DFT results

[PBE0-D3(BJ)//ωB97X-D3(BJ)] gas-phase ion-pair formation e⁻ + Si(SiMe3)F3 → SiF3⁻ + SiMe3⁺ + e⁻ (remark: not checked against measurements): thermochemical threshold energy at 0 K = 7.57 eV
[PBEsol ΔSCF on r2SCAN+rVV10 geometries] OH-terminated α-cristobalite SiO2(101) bearing 4.9 single Si–OH groups per square nanometer, C atom (in C3H9OSi; bonded to 3 H and Si; one of 2 alike) of the adsorbed product of the step O-SiMe3* + H2O2 → O-SiMe2(OMe)* + H2O (earlier: SiMe3(NMe2) binds at O-H and loses NMe2 as HNMe2), areal coverage of 0.61 per square nanometer (remark: not checked against measurements; the product may have lower forms): core-level C 1s binding-energy shift (relative to C bonded to 3 H and Si in gaseous SiMe3(NMe2)) = 0.13 eV
[transition-state theory on r2SCAN-D4//PBE0-D3(BJ)] gas-phase reaction Zr(MeCp)2Me(OMe) + H2O → Zr(MeCp)2Me(OH) + MeOH (remark: not checked against measurements; the saddle lies below the separated products; the barrier from the reactants' complex may be much higher): log10 of the rate per molecule in s⁻¹ under 100 Pa of the co-reactant (200 °C) = 0.6, log10 of the rate per molecule in s⁻¹ under 100 Pa of the co-reactant (300 °C) = 0.7, log10 of the rate per molecule in s⁻¹ under 100 Pa of the co-reactant (400 °C) = 0.8
[scalar-relativistic CCSD(T)] an isolated pair of neutral Ne and Ge atoms, lowest electronic state found, head-on collision, by centre-of-mass energy (remark: not checked against measurements; less sure, as one determinant describes the pair poorly): distance of closest approach (at 300 eV) = 0.645 Å
[DD-r2SCAN] diamond-cubic Ge (Fd-3m), C on Ge's site next to a vacancy of Ge, net spin 2 μB at charge -2 and 1 μB at charge -3 (remark: the spin is unsure; less sure for a partly filled level; depends on the cell's size; such barriers missed their lab check, and real ones can be far lower): Marcus capture barrier (electron capture at charge -2) = 0.01 eV, Marcus capture barrier (hole capture at charge -3) = 1.32 eV
[rev-vdW-DF2 with HSE06 band edges] Pb2ZrTiO6 (R3m), In on Pb's site, on the 3a site with 9 O neighbours at a mean 2.77 Å, with the pure elements as reservoirs (remark: not checked against measurements): formation energy with Fermi level in mid gap = 0.51 eV, most stable charge with Fermi level in mid gap = 1 e
[RPBE//r2SCAN+rVV10] H-capped Si(100)-(2×1) dimer surface, one H per dimer atom, after Cl substitution of 0.8 H per square nanometre, removal of one surface atom as SiCl(g), surface unit cell of 1.18 nm² (remark: not checked against measurements; an upper bound): removal energy (at the easiest site found, with any ligands taken from the surface) = 5.30 eV
[PBEsol] molybdenum (Im-3m), random distribution of interstitial oxygen, defect-to-lattice-site ratio 12.0:100: shortest distance from O to the nearest O = 2.37 Å, shortest distance from O to the nearest Mo = 1.94 Å, shortest distance from Mo to the nearest Mo = 2.35 Å